| Compound | System | Theory | Remark | Result |
|---|---|---|---|---|
| F on O's site in amorphous In-Ga oxide (In:Ga = 2:1) | at an O site originally bonded to In at 2.16 Å, In at 2.17 Å, In at 2.25 Å, In at 2.30 Å, Fermi level at the conduction band minimum, against ½F2 and ½O2 | HISS | a learned potential made the glass; not checked against measurements; one site in one model; may include the glass's own relaxation | formation energy in charge state +1 -0.93 eV |
| RhOCp adsorbed on Rh(211) | - | RPBE//rev-vdW-DF2 | the same calculation in rev-vdW-DF2 missed its lab check; a bond is so stretched that an adsorbate may be little more than its pieces | energy of formation from Rh(s), CH4(g), H2O(g) and H2(g) 6.04 eV |
| SiHF2 adsorbed on Si-terminated TaSi2(10-12) | - | optB88-vdW//rev-vdW-DF2 | the same calculation in rev-vdW-DF2 missed its lab check | formation energy referenced to gas-phase HF, SiH4 and H2 -3.15 eV |
| an O vacancy near the interface of SiO2 on Si3N4 | 1.5 Å into the amorphous SiO2 from interface 1, at a site bonded to 2 Si, Fermi level at the VBM of amorphous Si3N4, against O2 molecules | HSE06 | one site in one model; not converged with the cell's size; not checked against measurements | defect formation energy in charge state +2 4.82 eV |
| C adatom on the Mo(110) surface with an initial CO areal density of 7.1 nm⁻² | 1.12 nm² of surface per periodic cell | r2SCAN+rVV10//rev-vdW-DF2 | the same calculation in rev-vdW-DF2 missed its lab check on clean surfaces; the layer rearranges into a higher form than its reference, and a lower one may exist | ΔE_f [CH4(g)/H2(g) reference] 1.05 eV; change in adsorbate binding energy from the clean surface (positive = weakened, negative = strengthened) 0.11 eV |
| CH3O on a C54 TiSi2(131) surface terminated by both Si and Ti atoms (indexed with a < b < c) | - | rev-vdW-DF2 | this method missed its lab check | formation energy referenced to gas-phase CH4, H2O and H2 -0.66 eV |
| Al[iPrNC(CH3)NiPr](CH3) on the (110) face of NiAl exposing both Al and Ni atoms | iPr-amd: N,N'-diisopropylacetamidinate | optB88-vdW//rev-vdW-DF2 | the same calculation in rev-vdW-DF2 missed its lab check | energy of formation from Al(s), CH4(g), NH3(g) and H2(g) 4.29 eV |
| COH adsorbed on CsCl-type RuSi(110) with Ru/Si termination | - | RPBE//rev-vdW-DF2 | the same calculation in rev-vdW-DF2 missed its lab check | formation energy referenced to gas-phase CH4, H2O and H2 2.73 eV |
| SiCl2F adsorbate on PtSi(011) with Si termination, indexed with axes b < a < c | - | rev-vdW-DF2 | this method missed its lab check | formation energy (gas-phase reference states: HF, SiH4, HCl, H2) -3.85 eV |
| CNC(CH3)NC on Ni(111) | - | r2SCAN+rVV10//rev-vdW-DF2 | the same calculation in rev-vdW-DF2 missed its lab check | formation energy referenced to gas-phase CH4, NH3 and H2 5.89 eV |
| adsorbed SiBr2Cl on Si-terminated tetragonal MoSi2(112) | - | RPBE//rev-vdW-DF2 | the same calculation in rev-vdW-DF2 missed its lab check | formation energy (gas-phase reference states: HCl, SiH4, HBr, H2) -2.60 eV |
| self-trapped holes (a peroxide at charge +2) in amorphous In-Ga-Zn oxide (In:Ga:Zn = 2:3:1) | mean over sites at the top of the valence band, Fermi level at the conduction band minimum, against the perfect film | HISS | a learned potential made the glass; not checked against measurements, and a related check on crystals missed | formation energy in charge state +2 4.63 eV |